{"compound": "CsBi₂Br₇", "space_group": "P1̄", "method": "HSEsol", "cell volume per atom [Å³/atom]": 37.1}
{"compound": "Th3Pt3Bi4", "space_group": "I-43d", "method": "r2SCAN", "cell volume per atom [Å³/atom]": 25.8}
{"compound": "Li₂Cu₂IrO₆", "space_group": "C2/m", "method": "r2SCAN", "cell volume per atom [Å³/atom]": 10.3}
{"compound": "SrLaMnO4", "space_group": "Cmcm", "method": "r2SCAN+U", "cell volume per atom [Å³/atom]": 13.5}